Within MS-B86bl, CuBi2F8 in C2/m is found to have a theoretical band gap of 0.8 eV.